non-crystalline In-Zn oxide of metal composition In:Zn = 5:1, In atom (bonded to 5 O; to 6 O without the defect; 2.44 Å from the defect) at an O vacancy (charge +2; the missing O was bonded to 3 In; nearest metals In at 2.2 Å, In at 2.4 Å, In at 2.7 Å, Zn at 2.9 Å and In at 3.4 Å) / r2SCAN meta-GGA (remark: such values missed their lab check, which had only other elements; a learned potential made the glass) / nuclear quadrupole interaction constant C_Q(¹¹⁵In): -299 MHz / quadrupolar asymmetry parameter ηQ: 0.68
amorphous In-Ga-Zn oxide (In:Ga:Zn = 3:1:1), In atom (bonded to 5 O; 2.71 Å from the defect) at interstitial H (charge +1; as a hydroxyl; nearest metals In at 2.3 Å, In at 2.6 Å, In at 2.7 Å, In at 2.9 Å and In at 3.3 Å) / LAK on r2SCAN geometries (remark: such values missed their lab check, which had only other elements; a learned potential made the glass; includes a lasting rearrangement of the glass) / nuclear quadrupole interaction constant C_Q(¹¹⁵In): -226 MHz
In-Ga-Zn oxide (amorphous, 3:1:2 metal atomic ratio), In atom (bonded to 6 O; 3.95 Å from the defect) at interstitial H (charge -1; as a hydroxyl; nearest metals Ga at 2.3 Å, In at 2.6 Å, In at 2.8 Å, In at 2.8 Å and Ga at 3.0 Å) / LAK on r2SCAN geometries (remark: such values missed their lab check, which had only other elements; a learned potential made the glass; it may ionize in a larger cell; metals trap two of the electrons, and in HSE06 such forms are almost never as stable as charge +1) / nuclear quadrupole interaction constant C_Q(¹¹⁵In): -88 MHz
In-Ga-Zn oxide (amorphous, 4:1:1 metal atomic ratio), In atom (neighbours O at 2.10, 2.13, 2.14 and 2.18 Å; H at 1.92 Å; nearest metal In at 3.16 Å; 1.92 Å from the defect) at an O vacancy holding one H (charge +1; as H on metal; the missing O was bonded to 3 In and 1 Zn; nearest metals In at 2.2 Å, In at 2.3 Å, Zn at 2.5 Å, In at 2.6 Å and Ga at 3.3 Å) / HSE06 on r2SCAN geometries (remark: such values missed their lab check, which had only other elements; a learned potential made the glass) / nuclear quadrupole interaction constant C_Q(¹¹⁵In): 306 MHz / quadrupolar asymmetry parameter ηQ: 0.38
In-Ga-Zn oxide (amorphous, 3:2:1 metal atomic ratio), In atom (with a share of the trapped electrons; neighbours O at 2.16, 2.21 and 2.48 Å; nearest metal In at 2.97 Å; 3.63 Å from the defect) at an O vacancy holding one H (charge -1; as H on metal; the missing O was bonded to 1 In, 2 Ga and 1 Zn; nearest metals Ga at 1.8 Å, Ga at 2.2 Å, In at 2.5 Å, Ga at 3.0 Å and Zn at 3.2 Å) / HSE06 on r2SCAN geometries (remark: such values missed their lab check, which had only other elements; a learned potential made the glass; it may ionize in a larger cell; metals trap two of the electrons, and in HSE06 such forms are almost never as stable as charge +1; includes a lasting rearrangement of the glass) / nuclear quadrupole interaction constant C_Q(¹¹⁵In): 344 MHz / quadrupolar asymmetry parameter ηQ: 0.61
non-crystalline In-Zn oxide of metal composition In:Zn = 2:1, In atom (bonded to 5 O; to 6 O without the defect; 3.42 Å from the defect) at an O vacancy (charge +2; the missing O was bonded to 3 In; nearest metals In at 2.1 Å, In at 2.5 Å, In at 2.8 Å, Zn at 3.0 Å and Zn at 3.3 Å) / LAK on r2SCAN geometries (remark: such values missed their lab check, which had only other elements; a learned potential made the glass; includes a lasting rearrangement of the glass) / nuclear quadrupole interaction constant C_Q(¹¹⁵In): 200 MHz
In-Ga-Zn oxide (amorphous, 1:2:1 metal atomic ratio), In atom (bonded to 5 O; 3.64 Å from the defect) at an O vacancy (charge +2; the missing O was bonded to 2 In and 1 Ga; nearest metals Ga at 2.4 Å, In at 2.4 Å, In at 2.4 Å, Zn at 3.0 Å and In at 3.6 Å) / LAK on r2SCAN geometries (remark: such values missed their lab check, which had only other elements; a learned potential made the glass) / nuclear quadrupole interaction constant C_Q(¹¹⁵In): -181 MHz
non-crystalline In-Ga oxide of metal composition In:Ga = 3:1, In atom (bonded to 6 O; 3.12 Å from the defect) at interstitial H (charge -1; as H on metal; nearest metals In at 1.8 Å, In at 2.0 Å, Ga at 2.9 Å, In at 3.1 Å and In at 3.3 Å) / LAK on r2SCAN geometries (remark: such values missed their lab check, which had only other elements; a learned potential made the glass; usually not the lowest form at this charge) / nuclear quadrupole interaction constant C_Q(¹¹⁵In): -159 MHz
amorphous In-Zn oxide (In:Zn = 1:2), In atom (neighbours O at 2.08, 2.10, 2.11 and 2.16 Å; H at 1.83 Å; nearest metal Zn at 2.85 Å; 1.83 Å from the defect) at interstitial H (charge -1; as H on metal; nearest metals In at 1.8 Å, Zn at 1.9 Å, Zn at 2.1 Å, In at 2.9 Å and In at 2.9 Å) / LAK on r2SCAN geometries (remark: such values missed their lab check, which had only other elements; a learned potential made the glass; usually not the lowest form at this charge) / nuclear quadrupole interaction constant C_Q(¹¹⁵In): 235 MHz / quadrupolar asymmetry parameter ηQ: 0.31
non-crystalline In-Ga oxide of metal composition In:Ga = 1:1, In atom (bonded to 5 O; to 6 O without the defect; 1.89 Å from the defect) at an O vacancy (charge 0; the missing O was bonded to 2 In and 2 Ga; nearest metals Ga at 1.3 Å, In at 1.9 Å, In at 2.2 Å, Ga at 2.6 Å and Ga at 3.6 Å) / r2SCAN meta-GGA (remark: such values missed their lab check, which had only other elements; a learned potential made the glass) / nuclear quadrupole interaction constant C_Q(¹¹⁵In): 219 MHz / quadrupolar asymmetry parameter ηQ: 0.81
non-crystalline In2O3, In atom (bonded to 6 O at 2.10 to 2.32 Å), melt-quench model no. 5, without defects / r2SCAN meta-GGA (remark: such values missed their lab check, which had only other elements; a learned potential made the glass) / nuclear quadrupole interaction constant C_Q(¹¹⁵In): -132 MHz / quadrupolar asymmetry parameter ηQ: 0.84
non-crystalline In-Ga oxide of metal composition In:Ga = 2:1, In atom (bonded to 5 O; to 6 O without the defect; 3.89 Å from the defect) at an O vacancy holding two H (charge +2; as one H on metal and a hydroxyl; the missing O was bonded to 2 In and 2 Ga; nearest metals Ga at 1.8 Å, Ga at 1.9 Å, In at 2.7 Å, In at 3.2 Å and Ga at 3.5 Å) / LAK on r2SCAN geometries (remark: such values missed their lab check, which had only other elements; a learned potential made the glass; includes a lasting rearrangement of the glass) / nuclear quadrupole interaction constant C_Q(¹¹⁵In): 146 MHz